{"compound": "Ca2YGa4", "space_group": "Immm", "method": "r²SCAN", "reflectance (450 nm) [%]": 45, "reflectance (550 nm) [%]": 52, "reflectance (633 nm) [%]": 51, "reflectance (650 nm) [%]": 51}